{"formula": "amorphous In-Ga-Zn-O (In:Ga:Zn = 3:2:1)", "case": "O atom (bonded to 1 In and 2 Ga; 3.97 Å from the defect) at interstitial H (charge +1; as a hydroxyl; nearest metals Ga at 2.5 Å, In at 2.7 Å, Zn at 2.8 Å, Ga at 3.1 Å and In at 3.1 Å)", "xc": "DFT (r2SCAN)", "remark": "such values missed their lab check; a learned potential made the glass; includes a lasting rearrangement of the glass", "C_Q(¹⁷O) [MHz]": 4.80, "quadrupolar asymmetry": 0.19}
{"formula": "intermediate of the gas-phase protolysis Pt(MeCp)(CH3)2Cl + HCl → Pt(MeCp)(CH3)Cl2 + CH4", "case": "singlet spin state, no reacting bonds other than Pt–C (old) and H–C (new)", "xc": "ωB97M-V//ωB97X-D3(BJ)", "remark": "not checked against measurements", "enthalpy change from the free reactants at 298 K [kJ mol⁻¹]": 120.3}